Relaxed structures from a DFT study of a regular O atom near the interface of SiO2 on 4H-SiC(1-100)

They can include metastable forms and reference structures, such as a clean host or a free molecule. Learned potentials proposed many of the starting structures, and made any amorphous part.

A reaction's end (C80H5O69Si112, charge +1), relaxed in HSE06:
266
Lattice="12.3112 0 0 0 10.0772 0 -0.1149 0.7693 25.09" pbc="T T T"
C 4.633 7.268 0.095
Si 7.644 5.164 0.195
C 7.785 7.07 0.194
C 1.486 7.174 0.229
H 3.027 10.027 0.184
Si 4.521 5.061 0.277
Si 1.466 5.282 0.322
Si 10.75 5.139 0.366
C 10.748 7.031 0.37
Si 6.221 7.784 1.045
Si 3.012 2.739 1.148
C 9.155 4.538 1.146
C 6.099 4.572 1.095
Si 3.022 7.75 1.123
Si 12.292 2.642 1.179
Si 6.12 2.681 1.193
Si 9.194 2.693 1.249
C 12.302 4.529 1.19
C 3.012 4.65 1.222
Si 9.229 7.755 1.212
Si 12.277 7.755 1.195
C 3.051 9.614 1.201
C 12.236 9.632 1.205
C 6.174 9.664 1.15
C 9.196 9.65 1.192
Si 4.599 0.192 2.036
C 1.525 2.07 2.049
C 4.554 2.092 2.016
Si 1.497 0.178 2.06
Si 7.675 0.187 2.107
Si 10.726 0.182 2.114
C 7.647 2.082 2.096
C 10.747 2.076 2.089
C 6.152 7.122 2.838
Si 6.12 5.225 2.913
Si 9.186 5.211 2.933
C 3.064 7.128 2.902
C 12.291 7.096 2.947
Si 3.043 5.242 2.986
Si 12.284 5.197 2.964
C 9.213 7.106 2.955
Si 1.514 2.698 3.836
Si 4.574 2.703 3.818
C 4.59 4.597 3.816
C 7.65 4.594 3.815
C 10.731 4.587 3.825
Si 1.516 7.741 3.831
Si 7.671 7.736 3.82
Si 10.752 7.729 3.849
Si 4.608 7.752 3.785
C 1.505 9.627 3.829
C 4.599 9.636 3.807
Si 7.66 2.704 3.855
Si 10.745 2.7 3.851
C 1.511 4.589 3.854
C 7.671 9.621 3.853
C 10.739 9.617 3.862
Si 3.051 0.179 4.709
Si 6.128 0.184 4.719
Si 9.208 0.179 4.746
Si 12.283 0.179 4.734
C 3.047 2.075 4.706
C 6.115 2.077 4.698
C 9.206 2.076 4.728
C 12.284 2.076 4.718
Si 1.505 5.221 5.632
Si 4.59 5.224 5.599
Si 7.663 5.225 5.602
Si 10.739 5.222 5.608
C 1.517 7.115 5.606
C 4.6 7.12 5.566
C 7.668 7.116 5.588
C 10.749 7.112 5.613
Si 3.043 2.701 6.482
Si 6.125 2.701 6.47
Si 9.212 2.703 6.504
Si 12.277 2.703 6.494
C 3.053 4.592 6.499
C 6.122 4.589 6.468
C 9.206 4.592 6.486
C 12.268 4.592 6.502
Si -0.028 7.739 6.508
Si 3.061 7.739 6.487
Si 6.135 7.743 6.477
Si 9.209 7.741 6.496
C -0.029 9.626 6.5
C 3.049 9.627 6.479
C 6.132 9.63 6.481
C 9.214 9.629 6.506
C 4.589 2.074 7.328
C 1.498 2.076 7.359
C 7.665 2.077 7.354
C 10.752 2.085 7.399
Si 1.508 10.259 7.381
Si 4.59 10.257 7.359
Si 7.673 10.261 7.376
Si 10.753 10.263 7.402
Si 6.122 5.223 8.24
C 6.144 7.114 8.24
Si 3.054 5.22 8.289
Si 9.21 5.227 8.269
Si 12.261 5.223 8.289
C -0.036 7.116 8.287
C 3.063 7.114 8.267
C 9.211 7.119 8.266
Si 1.487 2.695 9.131
Si 4.593 2.703 9.083
Si 7.664 2.706 9.124
C 1.489 4.585 9.149
C 7.657 4.593 9.094
Si 4.623 7.73 9.143
C 4.597 9.613 9.119
C 7.682 9.631 9.141
Si 10.753 2.711 9.19
C 4.608 4.592 9.166
C 10.728 4.603 9.212
Si 1.514 7.74 9.155
Si 7.676 7.747 9.151
Si 10.731 7.746 9.186
C 1.502 9.627 9.154
C 10.758 9.635 9.175
C 3.053 2.044 9.907
C 6.11 2.068 9.953
C 9.196 2.078 10.016
Si 3.061 10.225 10.008
Si 6.129 10.263 9.991
Si 9.218 10.273 10.045
C -0.014 2.095 10.106
Si -0.022 10.268 10.086
Si 7.648 5.233 10.842
Si 1.481 5.233 10.918
C 1.519 7.124 10.927
C 4.667 7.111 10.924
C 7.681 7.133 10.93
Si 4.649 5.218 10.979
Si 10.717 5.256 11.02
C 10.711 7.149 10.989
Si 3.036 2.697 11.605
Si 6.068 2.675 11.706
C 3.034 4.585 11.735
Si 9.21 2.685 11.789
C 6.208 4.547 11.846
C 9.119 4.563 11.778
Si 3.111 7.694 11.77
Si -0.03 7.76 11.806
Si 6.176 7.805 11.826
C 3.076 9.566 11.787
C 6.139 9.678 11.753
C 9.223 9.696 11.831
Si -0.012 2.751 11.924
C -0.046 4.647 11.925
Si 9.173 7.82 11.869
C -0.017 9.624 11.88
C 1.616 2.05 12.648
C 4.515 2.091 12.58
C 7.604 2.122 12.627
Si 4.593 10.279 12.643
C 10.736 2.087 12.707
Si 1.572 10.221 12.685
Si 7.649 10.334 12.662
Si 10.763 10.293 12.788
O 8.694 4.942 13.129
O 3.282 6.921 13.22
O 12.235 7.1 13.304
Si 2.986 5.333 13.44
Si 7.155 4.444 13.509
O 6.385 7.506 13.451
O 8.969 7.568 13.497
Si 0.08 5.507 13.613
H 10.666 2.476 13.732
O 2.124 2.525 13.927
O 7.314 2.834 13.863
H 4.633 9.827 14.047
Si 3.764 2.779 14.114
O 1.562 5.247 14.182
O 1.736 9.715 14.214
O 7.609 9.729 14.174
O 4 4.403 14.312
Si 7.656 8.103 14.324
O 10.825 9.835 14.361
O 6.633 5.121 14.841
O 11.391 5.095 14.809
O 4.2 2.089 15.48
Si 1.768 9.009 15.662
O 2.795 7.748 15.75
O 7.655 7.836 15.918
Si 11.189 9.427 15.889
O 0.242 8.545 15.962
Si 11.346 4.696 16.374
Si 6.114 5.167 16.366
O 11.019 3.114 16.464
O 5.086 6.418 16.451
O 9.96 8.689 16.602
O 2.298 10.107 16.742
O 11.506 0.634 16.797
Si 3.999 7.534 16.825
Si 4.21 2.845 16.911
O 5.494 3.796 16.953
O 2.963 3.854 17.102
O 0.462 4.935 17.14
O 10.145 5.472 17.106
O 4.637 9.031 17.087
O 7.44 5.274 17.232
Si 8.507 8.369 17.226
Si 11.695 2.047 17.471
O 0.933 2.429 17.718
Si 3.607 10.16 17.704
Si 1.539 3.926 17.834
O 4.2 1.575 17.922
Si 8.801 5.552 17.998
O 7.785 9.659 17.953
O 3.284 7.112 18.224
O 8.663 7.159 18.329
O 11.034 2.154 18.935
O 8.874 4.397 19.152
O 3.207 9.613 19.181
O 1.814 4.329 19.377
Si 3.34 8.038 19.547
Si 8.016 10.237 19.48
O 9.58 9.813 19.637
O 7.882 1.815 19.773
O 4.799 7.796 20.194
Si 8.546 3.28 20.305
O 11.696 8.188 20.363
Si 11.265 2.187 20.533
O 2.084 7.646 20.459
O 7.005 9.354 20.456
Si 10.666 9.4 20.749
Si 1.202 4.346 20.864
O 0.183 3.107 21.027
O 11.515 0.672 21.063
O 9.889 2.825 21.094
O 0.412 5.757 21.056
Si 0.618 7.364 21.054
Si 6.104 8.129 21.069
O 6.9 6.738 21.321
O 7.761 4.215 21.426
O 2.431 4.138 21.953
O 9.681 8.978 21.955
Si 7.784 5.665 22.173
O 9.229 6.427 22.37
O 5.48 8.507 22.528
O 0.646 7.895 22.573
Si 9.382 7.893 23.072
O 2.914 9.063 23.128
Si 2.718 4.468 23.501
Si 4.45 9.168 23.538
Si 1.38 8.812 23.645
O 7.297 5.474 23.729
O 0.745 10.313 23.698
O 4.935 10.69 23.73
O 4.099 5.357 23.82
O 7.648 0.917 23.872
O 10.488 0.872 23.911
O 1.468 5.414 23.921
O 8.01 8.243 23.921
H 10.687 5.488 24.046
O 10.653 8.112 24.059
H 4.622 7.348 24.309
Si 11.97 1.044 24.585
Si 6.198 1.186 24.574
Si 9.072 1.211 24.621
O 2.839 3.237 24.588
O -0.097 2.656 24.788
O 6.004 2.785 24.781
O 9.079 2.828 24.839

A reaction's end (C80H5O69Si112, charge +1), relaxed in HSE06:
266
Lattice="12.3112 0 0 0 10.0772 0 -0.1149 0.7693 25.09" pbc="T T T"
Si 7.628 5.176 0.189
C 7.77 7.078 0.207
C 4.614 7.195 0.17
H 3.045 10.028 0.186
Si 1.494 5.316 0.34
Si 4.56 5.321 0.314
C 1.499 7.193 0.255
Si 10.763 5.151 0.358
C 10.75 7.042 0.378
C 9.158 4.544 1.121
C 6.093 4.574 1.078
Si 6.185 7.78 1.077
Si 12.303 2.649 1.173
Si 6.109 2.68 1.168
Si 9.196 2.699 1.236
Si 3.036 2.771 1.162
C 0.009 4.538 1.174
C 3.05 4.672 1.188
Si 3.056 7.775 1.153
Si 9.224 7.76 1.216
Si 12.284 7.768 1.201
C 3.054 9.637 1.212
C 12.244 9.645 1.207
C 6.176 9.662 1.174
C 9.201 9.656 1.192
Si 4.602 0.201 2.044
C 1.537 2.089 2.044
C 4.561 2.102 2.02
Si 1.506 0.194 2.061
Si 7.678 0.19 2.108
Si 10.731 0.189 2.111
C 7.645 2.087 2.078
C 10.752 2.085 2.078
Si 6.128 5.223 2.912
Si 9.189 5.217 2.921
C 3.062 7.139 2.928
C 6.158 7.12 2.865
Si 12.293 5.205 2.958
Si 3.055 5.255 2.975
C 9.215 7.11 2.958
C 12.294 7.104 2.951
Si 1.52 2.707 3.833
Si 4.58 2.71 3.819
Si 7.662 2.706 3.843
Si 10.75 2.705 3.844
C 1.52 4.597 3.845
C 4.595 4.602 3.815
C 7.658 4.594 3.809
C 10.736 4.593 3.813
Si 1.518 7.749 3.839
Si 7.675 7.739 3.828
Si 10.755 7.734 3.849
Si 4.612 7.755 3.8
C 1.508 9.637 3.831
C 4.603 9.642 3.815
C 7.677 9.626 3.856
C 10.744 9.623 3.861
Si 3.054 0.185 4.712
Si 6.133 0.188 4.721
Si 9.212 0.183 4.745
Si 12.286 0.186 4.733
C 3.051 2.082 4.706
C 6.121 2.082 4.696
C 9.209 2.081 4.72
C 12.288 2.083 4.713
Si 1.511 5.229 5.627
Si 4.594 5.23 5.599
Si 7.668 5.228 5.598
Si 10.742 5.228 5.601
C 1.517 7.122 5.613
C 4.604 7.125 5.578
C 7.673 7.119 5.595
C 10.752 7.117 5.614
Si 3.047 2.706 6.481
Si 6.13 2.705 6.468
Si 9.215 2.707 6.498
Si 12.28 2.708 6.491
C 3.057 4.597 6.497
C 6.127 4.593 6.466
C 9.211 4.596 6.482
C 12.273 4.597 6.496
Si -0.027 7.744 6.511
Si 3.063 7.743 6.492
Si 6.139 7.747 6.482
Si 9.213 7.745 6.498
C -0.026 9.631 6.5
C 3.051 9.632 6.483
C 6.136 9.633 6.484
C 9.218 9.633 6.507
C 4.593 2.078 7.326
C 1.5 2.08 7.357
C 7.669 2.081 7.352
C 10.755 2.089 7.396
Si 1.51 10.263 7.381
Si 4.593 10.261 7.36
Si 7.677 10.265 7.377
Si 10.755 10.267 7.402
Si 6.126 5.226 8.239
C 6.147 7.117 8.245
Si 3.056 5.224 8.288
Si 9.213 5.23 8.266
Si 12.263 5.227 8.285
C -0.035 7.119 8.289
C 3.064 7.118 8.271
C 9.214 7.122 8.268
Si 1.489 2.698 9.129
Si 4.596 2.705 9.081
Si 7.667 2.709 9.123
C 1.49 4.588 9.147
C 7.66 4.596 9.093
Si 4.625 7.732 9.145
C 4.599 9.616 9.12
C 7.684 9.634 9.143
Si 10.755 2.714 9.188
C 4.611 4.594 9.165
C 10.73 4.606 9.209
Si 1.516 7.743 9.156
Si 7.678 7.749 9.153
Si 10.733 7.749 9.187
C 1.504 9.63 9.155
C 10.76 9.638 9.175
C 3.055 2.046 9.906
C 6.113 2.07 9.952
C 9.199 2.081 10.016
Si 3.063 10.227 10.009
Si 6.132 10.265 9.991
Si 9.22 10.275 10.046
C -0.012 2.098 10.105
Si -0.02 10.271 10.087
Si 7.65 5.235 10.841
Si 1.482 5.235 10.917
C 1.519 7.125 10.929
C 4.668 7.113 10.926
C 7.682 7.134 10.932
Si 4.65 5.22 10.979
Si 10.717 5.258 11.019
C 10.711 7.151 10.99
Si 3.037 2.699 11.604
Si 6.07 2.676 11.705
C 3.034 4.587 11.735
Si 9.211 2.686 11.789
C 6.209 4.549 11.847
C 9.12 4.565 11.779
Si 3.112 7.695 11.771
Si -0.03 7.762 11.807
Si 6.177 7.806 11.826
C 3.076 9.568 11.788
C 6.141 9.679 11.754
C 9.223 9.697 11.832
Si -0.011 2.752 11.922
C -0.046 4.648 11.924
Si 9.174 7.821 11.87
C -0.017 9.626 11.881
C 1.616 2.051 12.646
C 4.516 2.092 12.579
C 7.605 2.123 12.627
Si 4.594 10.28 12.643
C 10.737 2.088 12.708
Si 1.572 10.223 12.684
Si 7.65 10.334 12.664
Si 10.763 10.294 12.787
O 8.695 4.943 13.131
O 3.28 6.921 13.221
O 12.235 7.101 13.305
Si 2.985 5.332 13.44
Si 7.155 4.446 13.509
O 6.385 7.505 13.453
O 8.969 7.569 13.499
Si 0.079 5.507 13.611
H 10.668 2.478 13.732
O 2.123 2.526 13.926
O 7.315 2.835 13.864
H 4.634 9.829 14.048
Si 3.763 2.778 14.112
O 1.56 5.246 14.183
O 1.732 9.717 14.215
O 7.609 9.728 14.177
O 3.997 4.402 14.314
Si 7.655 8.103 14.324
O 10.819 9.834 14.361
O 6.633 5.118 14.845
O 11.386 5.095 14.806
O 4.195 2.083 15.477
O 2.789 7.744 15.745
Si 1.761 9.005 15.66
O 7.651 7.83 15.919
Si 11.183 9.418 15.887
O 0.235 8.536 15.958
Si 11.335 4.686 16.368
Si 6.105 5.161 16.366
O 11.018 3.102 16.454
O 5.075 6.411 16.454
O 9.954 8.685 16.605
O 2.287 10.1 16.746
O 11.506 0.623 16.797
Si 3.988 7.528 16.825
Si 4.202 2.836 16.908
O 5.484 3.79 16.954
O 2.954 3.846 17.099
O 0.451 4.928 17.137
O 10.131 5.448 17.109
O 4.627 9.023 17.091
O 7.425 5.267 17.242
Si 8.502 8.358 17.229
Si 11.687 2.038 17.466
O 0.923 2.425 17.726
Si 3.596 10.151 17.707
Si 1.53 3.921 17.825
O 4.189 1.569 17.922
Si 8.789 5.539 18.003
O 7.772 9.64 17.965
O 3.262 7.108 18.219
O 8.663 7.146 18.331
O 11.017 2.143 18.928
O 8.855 4.385 19.164
O 3.197 9.604 19.185
O 1.805 4.333 19.369
Si 3.332 8.029 19.546
Si 8.002 10.213 19.494
O 9.57 9.799 19.643
O 7.868 1.796 19.785
O 4.799 7.774 20.17
Si 8.536 3.258 20.31
O 11.692 8.172 20.371
Si 11.252 2.167 20.525
O 2.083 7.628 20.467
O 6.993 9.331 20.474
Si 1.177 4.338 20.844
Si 10.659 9.383 20.752
O 0.168 3.097 21.013
O 11.509 0.656 21.058
O 9.881 2.807 21.093
O 0.413 5.749 21.08
Si 0.618 7.363 21.074
Si 6.1 8.085 21.064
O 6.925 6.689 21.245
O 7.759 4.188 21.449
O 2.413 4.096 21.943
O 9.669 8.959 21.952
Si 7.786 5.657 22.162
O 9.215 6.413 22.422
O 5.484 8.331 22.542
O 0.638 7.899 22.589
Si 9.369 7.9 23.093
O 2.943 8.978 23.145
H 5.003 5.029 23.35
Si 2.658 4.407 23.488
Si 4.482 8.942 23.622
O 7.194 5.49 23.7
Si 1.409 8.802 23.659
O 0.773 10.311 23.703
O 4.167 5.326 23.75
O 4.979 10.498 23.755
O 7.651 0.916 23.881
O 10.5 0.879 23.913
O 1.551 5.479 23.911
O 7.997 8.257 23.93
H 10.717 5.507 24.038
O 10.646 8.127 24.067
Si 11.988 1.042 24.582
Si 6.181 1.124 24.575
Si 9.077 1.214 24.62
O 2.858 3.239 24.586
O -0.072 2.661 24.778
O 5.947 2.739 24.76
O 9.084 2.834 24.825
